First-principles data

compound	system	theory	solute-to-nearest-Ir distance for the Mo solute [Å]	atoms-in-molecules (AIM) charge of the Mo solute atom [e]	Voronoi volume of the Mo solute [Å3]
Mo at the Σ5 (001) twist grain boundary in fcc Ir	most stable site, one solute atom per 0.74 nm²	DFT (r2SCAN)	2.62	1.24	14.1